Relaxed structures from a DFT study of an As vacancy near the interface of Al2O3 on In0.5Ga0.5As(110)

They can include metastable forms and reference structures, such as a clean host or a free molecule. Learned potentials proposed many of the starting structures, and made any amorphous part.

A periodic cell (Al60As53Ga30H4In24O90, charge -1), relaxed in r2SCAN:
261
Lattice="11.849 0 0 0 12.4576 0 0.4713 -0.3127 30.4117" pbc="T T T"
As 1.643 4.11 0.145
As 1.643 8.211 0.174
As 7.382 8.288 0.177
As 1.621 12.397 0.321
As 7.859 4.179 0.46
Ga 3.103 6.158 0.478
Ga 9.11 1.938 0.644
Ga 8.924 6.498 0.684
Ga 8.946 10.076 0.73
Ga 2.748 2.065 0.835
Ga 2.745 10.274 0.817
As 7.751 12.315 0.793
H 8.543 12.334 2.084
In 0.246 4.101 2.371
In 0.299 8.197 2.432
In 6.133 4.131 2.501
In 6.077 8.178 2.463
In 0.18 12.317 2.515
As 10.512 2.002 2.634
As 4.467 2.081 2.574
As 4.451 6.128 2.566
As 10.466 6.179 2.562
As 4.423 10.221 2.6
As 10.456 10.208 2.641
In 5.858 12.365 2.687
Ga 9.026 1.949 4.646
As 7.688 4.035 4.609
As 1.714 4.056 4.585
Ga 3.15 6.088 4.649
Ga 9.058 6.119 4.633
As 1.769 8.156 4.605
As 7.647 8.168 4.582
As 1.754 12.332 4.625
Ga 3.086 1.99 4.653
Ga 3.096 10.242 4.695
Ga 9.008 10.239 4.651
As 7.623 12.331 4.653
As 4.463 1.932 6.698
As 10.396 1.912 6.704
In 0.14 3.999 6.696
In 6.087 3.994 6.701
As 4.479 6.056 6.714
As 10.392 6.072 6.708
In 0.141 8.144 6.659
In 6.077 8.131 6.695
As 4.488 10.218 6.726
As 10.393 10.225 6.683
In 0.148 12.298 6.703
In 6.063 12.312 6.762
Ga 3.072 1.903 8.75
As 1.734 8.115 8.735
Ga 9.045 1.887 8.791
As 1.7 3.967 8.812
As 7.681 3.956 8.777
Ga 3.09 6.032 8.762
Ga 9.039 6.036 8.799
As 7.679 8.114 8.768
Ga 3.105 10.188 8.782
Ga 9.039 10.195 8.751
As 1.733 12.266 8.785
As 7.678 12.271 8.807
As 4.463 1.853 10.77
As 4.488 6.001 10.784
In 11.991 8.076 10.823
As 4.485 10.148 10.828
As 10.395 10.163 10.795
As 10.392 1.856 10.864
In 6.069 3.918 10.852
As 10.391 5.998 10.873
In 6.084 8.066 10.861
In 6.054 12.25 10.873
In 12.002 12.239 10.896
In 11.998 3.93 10.972
Ga 3.146 1.847 12.845
Ga 3.142 5.949 12.84
Ga 8.933 10.177 12.788
As 1.746 8.025 12.874
As 7.687 8.024 12.931
Ga 3.102 10.112 12.882
Ga 9.062 1.839 12.968
As 1.772 3.901 13.039
As 7.628 3.897 12.952
Ga 9.049 5.923 12.98
As 1.762 12.201 12.967
As 7.612 12.245 12.959
In 11.761 7.965 14.771
As 10.291 10.098 14.775
As 4.57 1.765 14.88
As 10.673 2.03 14.898
As 4.475 10.034 14.94
In 6.001 3.932 15.044
As 10.527 5.682 14.962
As 4.365 5.998 14.98
In 6.074 7.968 15.008
In 11.862 12.168 14.983
In 6.103 12.112 15.149
In 1.048 4.061 15.671
Ga 2.525 1.813 16.222
Ga 8.971 1.494 16.486
Ga 2.357 6.296 16.553
Ga 2.752 9.809 16.684
Ga 8.938 10.058 16.815
As 7.912 3.738 16.937
Ga 9.164 5.973 16.984
As 1.815 12.078 16.966
As 1.002 8.216 17.053
As 7.599 7.917 17.16
As 7.644 12.134 17.289
H 3.506 9.275 18.112
H 7.119 3.534 18.209
O 3.383 6.514 18.205
O 10.299 9.969 18.241
O 10.047 5.722 18.705
O 10.665 0.535 18.861
Al 11.025 11.345 19.079
O 3.663 1.274 19.179
O 11.836 3.178 19.234
O 5.024 4.065 19.152
Al 2.372 0.086 19.304
Al 3.817 7.939 19.26
Al 3.851 5.321 19.361
Al 11.19 4.693 19.547
O 5.272 9.03 19.529
Al 7.088 8.426 19.619
Al 9.741 9.104 19.712
O 8.066 9.881 19.705
O 0.788 11.04 19.656
Al 11.48 1.641 19.88
O 8.791 7.638 19.853
Al 4.059 2.708 20.02
O 2.77 4.151 20.143
O 6.302 11.604 20.104
O 3.274 11.113 20.166
Al 9.017 5.977 20.304
O 4.564 6.63 20.323
O 2.252 8.292 20.295
O 1.278 1.08 20.389
Al 6.25 4.091 20.445
Al 4.948 10.555 20.354
O 7.291 5.489 20.5
O 0.578 5.706 20.506
Al 1.897 10.034 20.475
O 5.992 2.388 20.591
O 11.258 8.592 20.699
O 10.083 10.852 20.696
Al 8.134 11.254 20.748
Al 6.28 0.719 20.792
O 9.921 4.358 20.754
Al 0.75 7.443 20.937
O 8.047 0.601 21.1
O 6.742 8.012 21.405
Al 1.693 4.621 21.455
Al 5.881 6.445 21.527
O 10.699 1.428 21.608
Al 1.913 1.816 21.826
O 3.548 2.357 21.773
O 5.387 4.647 21.9
Al 11.206 10.099 21.919
O 5.154 0.462 22.084
O 1.219 10.025 22.123
O 5.031 10.204 22.13
Al 9.005 1.585 22.165
O 9.547 6.314 22.155
O 1.025 3.241 22.416
O 7.797 10.571 22.402
Al 9.81 4.566 22.474
Al 6.53 9.304 22.564
O 8.588 3.246 22.745
O 2.577 5.481 22.718
O 0.537 7.181 22.748
O 1.414 0.609 23.037
Al 11.458 0.597 23.009
Al 4.81 2.04 23.033
O 5.104 6.737 23.086
Al 10.596 7.38 23.087
O 10.448 9.094 23.192
O 11.057 11.414 23.24
Al 4.755 11.634 23.235
Al 4.314 5.131 23.328
O 8.932 0.588 23.665
O 11.038 4.543 23.737
Al 1.971 9.757 23.694
O 2.864 8.26 23.838
Al 1.946 6.703 23.908
Al 7.958 11.527 23.926
O 6.389 1.997 23.961
O 4.306 3.529 24.076
O 3.261 10.921 24.137
O 4.062 0.818 24.21
Al 0.401 3.143 24.25
Al 7.484 3.345 24.215
O 6.19 8.777 24.192
O 6.245 11.749 24.189
O 11.143 1.708 24.338
Al 4.522 7.758 24.379
Al 2.321 0.736 24.542
Al 10.738 10.232 24.58
O 6.867 4.841 24.72
O 10.194 6.943 24.741
O 3.617 6.118 24.904
O 0.719 9.862 24.903
O 2.042 2.413 24.953
O 8.89 10.461 24.961
Al 9.482 1.393 25.211
Al 5.936 0.694 25.318
Al 11.227 5.485 25.291
O 8.77 3.014 25.403
O 0.932 6.49 25.413
Al 3.705 2.913 25.595
O 12.066 3.961 25.836
Al 6.554 8.593 25.914
Al 3.338 11.119 25.948
O 7.698 0.544 25.96
O 2.092 -0.082 26.064
O 7.534 7.107 26.127
O 4.808 8.302 26.107
Al 9.281 7.156 26.235
Al 6.844 5.418 26.349
O 4.936 11.6 26.324
O 4.992 1.902 26.382
O 10.785 10.415 26.375
Al 3.787 5.723 26.641
O 2.998 4.103 26.753
O 10.176 5.731 26.796
O 2.53 9.824 26.833
Al 0.664 10.05 26.762
Al 8.996 10.215 26.778
O 10.089 1.496 26.864
O 7.142 9.923 26.914
O 5.367 5.587 27.132
Al 8.98 3.15 27.183
Al 1.317 3.761 27.213
Al 1.194 6.914 27.159
O 9.449 8.498 27.346
O 2.909 7.072 27.436
O 7.724 4.406 27.537
Al 3.741 8.671 27.512
O 12.16 8.377 27.583
Al 7.928 0.431 27.721
Al 5.77 10.835 27.698
Al 1.777 0.413 27.837
O 0.951 2.065 27.787
O 0.751 5.355 27.947
O 0.507 11.56 27.954
O 9.087 11.561 27.992
Al 4.963 1.317 28.123
Al 11.096 1.935 28.221
O 6.29 -0.025 28.314
O 3.393 0.668 28.325
O 8.05 2.072 28.286
O 10.416 3.585 28.318
Al 10.871 5.289 28.369
O 4.753 9.677 28.479
Al 10.692 8.349 28.648
Al 10.739 11.565 28.794
Al 6.97 3.398 28.901
O 5.443 2.666 29.072
O 10.546 6.692 29.366
O 10.721 0.797 29.497
O 10.617 9.905 29.514
H 4.641 5.855 29.743

A periodic cell (Al60As53Ga30H4In24O90, charge +3), relaxed in HSE06:
261
Lattice="11.849 0 0 0 12.4576 0 0.4713 -0.3127 30.4117" pbc="T T T"
As 1.649 4.12 0.132
As 1.63 8.206 0.171
As 7.351 8.278 0.17
As 1.626 12.421 0.307
As 7.838 4.16 0.449
Ga 3.099 6.169 0.471
Ga 9.084 1.929 0.629
Ga 8.896 6.491 0.677
Ga 8.924 10.059 0.726
Ga 2.752 2.082 0.848
Ga 2.729 10.28 0.797
As 7.75 12.303 0.81
H 8.564 12.322 2.091
In 0.22 4.101 2.327
In 0.276 8.194 2.405
In 6.055 8.178 2.44
In 6.118 4.129 2.472
In 0.16 12.321 2.47
As 10.504 2.001 2.613
As 4.469 2.08 2.595
As 4.45 6.126 2.56
As 10.454 6.174 2.551
As 4.413 10.219 2.585
As 10.454 10.209 2.63
In 5.839 12.359 2.645
As 1.705 4.05 4.542
Ga 9.004 1.946 4.595
Ga 3.069 1.984 4.643
As 7.674 4.034 4.585
Ga 3.13 6.086 4.616
Ga 9.037 6.116 4.594
As 1.755 8.153 4.576
As 7.64 8.17 4.553
Ga 8.992 10.245 4.617
As 1.74 12.329 4.588
As 7.605 12.33 4.618
Ga 3.077 10.241 4.654
In 0.114 3.994 6.603
In 6.072 3.99 6.644
In 0.114 8.145 6.588
In 6.065 8.134 6.63
In 0.131 12.299 6.63
As 4.463 1.927 6.707
As 10.387 1.909 6.663
As 4.483 6.056 6.684
As 10.386 6.069 6.678
As 4.484 10.216 6.693
As 10.385 10.228 6.665
In 6.051 12.307 6.699
Ga 3.07 1.894 8.736
Ga 9.024 1.888 8.71
As 1.715 3.968 8.715
As 7.664 3.955 8.743
Ga 3.082 6.045 8.692
Ga 9.021 6.035 8.727
As 1.719 8.114 8.672
As 7.671 8.112 8.722
Ga 3.083 10.185 8.707
Ga 9.021 10.198 8.705
As 1.729 12.267 8.724
As 7.663 12.275 8.764
As 4.484 6.003 10.745
In 11.98 8.085 10.716
As 4.445 1.863 10.833
As 10.4 1.852 10.801
In 6.05 3.919 10.781
In 11.991 3.929 10.783
As 10.397 6.002 10.826
In 6.069 8.083 10.766
As 4.482 10.148 10.766
As 10.397 10.164 10.773
In 6.025 12.247 10.778
In 11.995 12.233 10.781
Ga 8.974 1.805 12.796
Ga 3.139 6.021 12.767
Ga 8.962 5.988 12.825
As 1.757 8.06 12.785
Ga 3.186 10.093 12.831
Ga 8.982 10.178 12.767
Ga 3.117 1.772 12.901
As 1.817 3.902 12.908
As 7.623 3.904 12.902
As 7.646 8.074 12.876
As 1.795 12.154 12.866
As 7.588 12.212 12.879
In 11.73 3.966 14.576
In 11.887 8.095 14.708
As 10.483 1.735 14.839
As 10.305 10.132 14.823
As 4.498 5.956 14.857
As 4.505 10.047 14.944
In 12.009 12.091 14.856
As 4.645 1.823 14.974
As 10.296 6.035 14.955
In 6.158 8.023 15.013
In 6.188 3.92 15.087
In 6.204 12.09 15.093
Ga 2.916 6.75 16.469
Ga 8.946 1.465 16.665
Ga 2.838 9.812 16.742
Ga 8.988 10.056 16.898
Ga 3.528 1.187 16.96
As 7.996 3.749 17.017
As 1.081 8.092 17.032
As 1.81 12.036 16.969
Ga 9.124 6.022 17.145
As 7.587 7.956 17.226
As 7.596 12.083 17.328
H 7.114 3.562 18.222
O 3.589 6.629 18.22
H 3.552 9.376 18.169
O 10.35 9.969 18.299
O 10.067 5.764 18.766
O 10.714 0.537 18.856
O 3.551 1.395 18.864
O 5.049 4.112 19.132
O 11.785 3.203 19.195
Al 11.022 11.352 19.183
Al 2.218 0.007 19.344
Al 3.911 5.383 19.407
Al 3.883 7.994 19.401
Al 11.2 4.719 19.612
O 5.292 9.098 19.585
Al 7.106 8.469 19.721
O 0.843 11.097 19.68
Al 9.766 9.11 19.782
O 8.105 9.913 19.755
Al 11.466 1.684 19.9
O 8.79 7.655 19.895
Al 4.057 2.746 19.967
O 2.795 4.199 20.111
O 6.332 11.649 20.125
O 3.282 11.181 20.188
O 2.275 8.328 20.311
O 1.302 1.155 20.359
Al 9.023 6.002 20.405
O 4.576 6.664 20.413
Al 4.97 10.626 20.424
O 5.955 2.359 20.456
Al 6.251 4.084 20.474
O 7.296 5.489 20.543
O 0.614 5.73 20.517
Al 1.92 10.057 20.549
O 11.3 8.619 20.714
O 10.123 10.86 20.75
O 9.934 4.383 20.804
Al 8.15 11.266 20.833
Al 6.337 0.742 20.868
Al 0.771 7.457 21.006
O 8.089 0.626 21.127
Al 1.734 4.645 21.471
O 6.741 8.035 21.465
O 10.719 1.426 21.613
Al 5.913 6.438 21.599
O 3.551 2.291 21.66
Al 1.897 1.832 21.852
O 5.376 4.623 21.903
Al 11.218 10.084 22.003
O 5.154 0.463 22.082
Al 9.036 1.601 22.214
O 9.554 6.32 22.203
O 1.23 10.019 22.166
O 5.023 10.23 22.163
O 1.049 3.27 22.406
Al 9.821 4.568 22.534
O 7.796 10.595 22.458
Al 6.522 9.335 22.636
O 2.607 5.507 22.718
O 8.588 3.252 22.765
O 0.545 7.178 22.784
O 1.394 0.603 23.02
Al 11.442 0.586 23.043
Al 4.773 2.026 23.04
O 5.144 6.703 23.148
Al 10.611 7.361 23.165
O 10.445 9.073 23.23
O 11.067 11.399 23.285
Al 4.726 11.655 23.28
Al 4.325 5.122 23.375
O 8.964 0.587 23.682
O 11.061 4.543 23.769
Al 1.97 9.735 23.761
O 6.366 1.987 23.941
O 2.876 8.244 23.86
O 4.245 3.492 24.044
Al 1.965 6.685 23.957
Al 7.954 11.556 24.017
O 4.018 0.799 24.172
Al 7.46 3.326 24.241
O 6.165 8.777 24.235
O 3.236 10.924 24.17
O 6.231 11.759 24.191
O 11.138 1.722 24.339
Al 0.409 3.142 24.29
Al 4.527 7.739 24.421
Al 2.288 0.701 24.55
Al 10.728 10.216 24.634
O 6.798 4.804 24.731
O 10.192 6.915 24.791
O 2.024 2.387 24.933
O 3.607 6.09 24.922
O 0.698 9.834 24.936
O 8.893 10.453 24.993
Al 9.487 1.406 25.23
Al 5.925 0.679 25.339
Al 11.237 5.468 25.346
O 8.754 3.012 25.415
O 0.934 6.477 25.443
Al 3.672 2.898 25.596
O 7.703 0.512 25.93
O 12.073 3.944 25.873
Al 6.546 8.562 25.956
Al 3.321 11.127 25.995
O 2.061 -0.091 26.078
O 7.522 7.072 26.133
O 4.805 8.258 26.142
Al 9.264 7.119 26.279
O 4.935 11.594 26.312
O 4.965 1.884 26.36
Al 6.817 5.392 26.361
O 10.775 10.385 26.417
Al 3.77 5.704 26.673
O 2.977 4.082 26.756
O 10.165 5.698 26.827
O 2.521 9.81 26.845
Al 0.654 10.03 26.803
Al 8.986 10.187 26.812
O 10.079 1.494 26.874
O 7.133 9.902 26.929
Al 8.973 3.15 27.203
O 5.348 5.551 27.152
Al 1.186 6.904 27.197
Al 1.308 3.75 27.27
O 9.429 8.47 27.371
O 7.708 4.391 27.541
O 2.899 7.058 27.458
Al 3.731 8.659 27.532
O 12.148 8.36 27.612
Al 7.926 0.419 27.707
Al 5.762 10.827 27.697
O 0.942 2.047 27.817
Al 1.76 0.394 27.872
O 0.738 5.347 27.977
O 0.496 11.541 27.977
O 9.072 11.551 27.996
Al 4.948 1.293 28.112
Al 11.084 1.92 28.237
O 6.287 -0.031 28.289
O 3.395 0.612 28.301
O 8.028 2.059 28.271
O 10.406 3.568 28.344
Al 10.861 5.271 28.4
O 4.738 9.681 28.479
Al 10.678 8.332 28.668
Al 10.72 11.549 28.798
Al 6.942 3.377 28.892
O 5.419 2.641 29.06
O 10.527 6.676 29.388
O 10.695 0.782 29.504
O 10.59 9.892 29.524
H 4.655 5.871 29.748

A periodic cell (Al60As53Ga30H4In24O90, charge +2, net moment 1 μB), relaxed in HSE06:
261
Lattice="11.849 0 0 0 12.4576 0 0.4713 -0.3127 30.4117" pbc="T T T"
As 1.651 4.125 0.146
As 1.636 8.215 0.18
As 7.364 8.28 0.181
As 1.632 12.426 0.316
As 7.84 4.16 0.451
Ga 3.105 6.175 0.481
Ga 9.092 1.93 0.637
Ga 8.906 6.488 0.681
Ga 8.939 10.059 0.733
Ga 2.732 10.286 0.819
As 7.757 12.303 0.818
Ga 2.756 2.087 0.863
H 8.572 12.323 2.099
In 0.231 4.108 2.348
In 0.285 8.2 2.421
In 6.127 4.137 2.488
In 6.067 8.186 2.456
In 0.171 12.331 2.488
As 10.509 2.009 2.623
As 4.476 2.088 2.607
As 4.457 6.135 2.569
As 10.46 6.18 2.558
As 4.421 10.228 2.6
As 10.463 10.217 2.639
In 5.85 12.368 2.667
Ga 9.015 1.958 4.617
As 7.682 4.046 4.599
As 1.709 4.063 4.563
Ga 3.14 6.098 4.632
Ga 9.048 6.129 4.612
As 1.761 8.164 4.593
As 7.646 8.182 4.57
Ga 9.003 10.256 4.635
As 1.746 12.342 4.606
As 7.614 12.342 4.638
Ga 3.078 1.997 4.663
Ga 3.085 10.252 4.676
In 0.129 4.01 6.641
In 0.126 8.161 6.619
As 4.468 1.943 6.722
As 10.395 1.925 6.685
In 6.081 4.006 6.668
As 4.488 6.071 6.698
As 10.394 6.084 6.694
In 6.072 8.149 6.656
As 4.49 10.232 6.712
As 10.393 10.243 6.681
In 0.14 12.315 6.659
In 6.058 12.323 6.727
Ga 9.032 1.903 8.741
Ga 3.088 6.057 8.715
As 1.728 8.133 8.701
As 7.676 8.131 8.743
Ga 3.098 10.204 8.741
Ga 9.031 10.214 8.729
As 1.735 12.284 8.75
Ga 3.074 1.918 8.759
As 1.711 3.986 8.757
As 7.671 3.971 8.761
Ga 9.029 6.053 8.752
As 7.668 12.29 8.788
As 4.451 1.88 10.842
As 10.403 1.87 10.826
In 6.056 3.937 10.807
As 4.495 6.026 10.756
As 10.398 6.021 10.84
In 6.085 8.1 10.806
In 11.989 8.101 10.757
As 4.498 10.172 10.796
As 10.4 10.182 10.793
In 6.046 12.277 10.826
In 12.003 12.253 10.818
In 11.987 3.948 10.85
Ga 3.128 5.982 12.77
As 1.76 8.056 12.82
Ga 3.163 10.108 12.846
Ga 8.967 10.2 12.787
Ga 3.097 1.834 12.901
Ga 9.042 1.871 12.875
As 7.62 3.922 12.926
Ga 8.998 5.974 12.87
As 7.667 8.072 12.907
As 1.795 12.185 12.897
As 7.62 12.268 12.92
As 1.766 3.921 12.95
In 11.827 8.088 14.709
As 10.309 10.17 14.82
As 10.608 1.937 14.876
As 4.465 5.971 14.871
As 10.365 5.952 14.948
As 4.499 10.061 14.948
In 11.954 12.183 14.861
As 4.633 1.838 14.973
In 6.128 8.025 15.018
In 6.159 3.948 15.104
In 6.192 12.111 15.113
In 0.363 4.088 15.187
Ga 2.755 6.592 16.464
Ga 8.996 1.49 16.59
Ga 2.81 9.779 16.713
Ga 3.47 1.212 16.936
Ga 8.974 10.074 16.878
As 7.999 3.764 17
As 1.037 8.107 17.028
As 1.793 12.021 16.958
Ga 9.149 6.039 17.09
As 7.59 7.962 17.208
As 7.633 12.134 17.319
H 7.148 3.57 18.23
O 3.513 6.586 18.203
H 3.521 9.336 18.157
O 10.34 9.963 18.288
O 10.058 5.759 18.749
O 10.711 0.526 18.862
O 3.533 1.383 18.857
O 5.022 4.093 19.111
O 11.795 3.193 19.218
Al 11.017 11.341 19.167
Al 2.212 -0.006 19.322
Al 3.857 7.974 19.348
Al 3.878 5.36 19.384
Al 11.19 4.711 19.587
O 5.276 9.077 19.562
Al 7.094 8.455 19.684
O 8.092 9.9 19.738
O 0.832 11.079 19.676
Al 9.755 9.099 19.761
Al 11.466 1.668 19.899
O 8.782 7.646 19.886
Al 4.041 2.729 19.953
O 2.779 4.175 20.113
O 6.319 11.633 20.109
O 3.276 11.166 20.177
O 2.263 8.312 20.302
O 1.296 1.13 20.36
O 5.946 2.349 20.443
Al 6.236 4.075 20.437
Al 9.012 5.988 20.371
O 4.566 6.647 20.37
Al 4.96 10.602 20.4
O 7.283 5.477 20.52
O 0.599 5.719 20.508
Al 1.915 10.042 20.534
O 11.285 8.607 20.708
O 10.111 10.85 20.739
Al 6.33 0.73 20.84
O 9.921 4.372 20.783
Al 8.143 11.255 20.808
Al 0.761 7.446 20.985
O 8.08 0.613 21.116
O 6.728 8.021 21.437
Al 1.711 4.629 21.457
O 10.713 1.417 21.613
Al 5.896 6.427 21.562
O 3.549 2.272 21.655
Al 1.895 1.815 21.843
O 5.363 4.611 21.877
Al 11.211 10.074 21.984
O 5.167 0.456 22.077
O 5.021 10.22 22.148
Al 9.028 1.588 22.202
O 9.546 6.309 22.186
O 1.225 10.01 22.154
O 1.045 3.251 22.406
O 7.79 10.578 22.437
Al 9.813 4.56 22.51
Al 6.517 9.316 22.607
O 2.591 5.492 22.705
O 8.586 3.24 22.757
O 0.537 7.169 22.769
O 1.39 0.593 23.019
Al 11.438 0.576 23.036
Al 4.776 2.016 23.025
O 5.129 6.694 23.116
Al 10.601 7.353 23.142
O 10.443 9.066 23.221
Al 4.312 5.111 23.343
O 11.062 11.389 23.272
Al 4.732 11.645 23.264
O 8.953 0.575 23.673
Al 1.969 9.729 23.744
O 11.052 4.532 23.752
O 2.871 8.235 23.846
O 6.365 1.982 23.94
Al 1.955 6.678 23.937
O 4.247 3.486 24.029
Al 7.954 11.535 23.986
O 4.019 0.791 24.161
Al 7.463 3.321 24.231
O 6.167 8.76 24.211
O 3.24 10.912 24.157
O 6.235 11.75 24.185
O 11.133 1.708 24.336
Al 0.401 3.13 24.273
Al 4.523 7.726 24.397
Al 2.29 0.696 24.541
Al 10.729 10.208 24.619
O 6.809 4.8 24.724
O 10.187 6.907 24.773
O 2.023 2.38 24.93
O 3.605 6.082 24.903
O 0.701 9.829 24.925
O 8.893 10.448 24.98
Al 9.476 1.391 25.225
Al 5.931 0.676 25.327
Al 11.231 5.461 25.325
O 8.754 3.003 25.409
O 0.929 6.469 25.427
Al 3.675 2.891 25.58
O 7.703 0.517 25.933
O 12.068 3.938 25.854
Al 6.544 8.555 25.935
Al 3.323 11.118 25.98
O 2.062 -0.1 26.067
O 7.522 7.068 26.125
O 4.803 8.252 26.119
Al 9.265 7.116 26.264
O 4.934 11.587 26.303
O 4.964 1.877 26.351
Al 6.819 5.386 26.354
O 10.776 10.381 26.403
O 2.978 4.076 26.74
Al 3.77 5.699 26.652
O 10.167 5.696 26.814
O 2.522 9.804 26.835
Al 0.655 10.025 26.79
Al 8.986 10.182 26.798
O 10.077 1.486 26.868
O 7.133 9.895 26.91
O 5.346 5.549 27.137
Al 8.971 3.14 27.195
Al 1.307 3.742 27.245
Al 1.184 6.896 27.18
O 2.898 7.051 27.441
O 9.431 8.466 27.358
O 7.707 4.383 27.536
Al 3.733 8.65 27.514
O 12.149 8.354 27.601
Al 7.926 0.413 27.707
Al 5.764 10.818 27.682
O 0.941 2.044 27.805
Al 1.76 0.389 27.859
O 0.74 5.337 27.961
O 0.497 11.535 27.968
O 9.073 11.543 27.989
Al 4.947 1.286 28.102
Al 11.083 1.915 28.229
O 6.286 -0.041 28.282
O 3.393 0.607 28.292
O 8.033 2.052 28.274
O 10.406 3.563 28.333
Al 10.862 5.267 28.387
O 4.745 9.667 28.459
Al 10.678 8.328 28.659
Al 10.722 11.544 28.794
Al 6.947 3.37 28.892
O 5.423 2.633 29.049
O 10.53 6.67 29.377
O 10.699 0.776 29.497
O 10.595 9.887 29.517
H 4.656 5.876 29.751
